Crystal  Case  Functional  Center-to-ligand d_min(Re–Br) [Å]  Maximum Re–Br distance (central atom to ligand) [Å]  Minimum Br-Re-Br angle [degrees]  Widest Br–Re–Br angle [degrees]
gaseous ReBr5  name: rhenium pentabromide  ωB97X-D3(BJ)  2.342  2.432  90  180
gaseous ReBr5⁻  quartet, anion of: rhenium pentabromide  ωB97X-D3(BJ)  2.378  2.463  89  163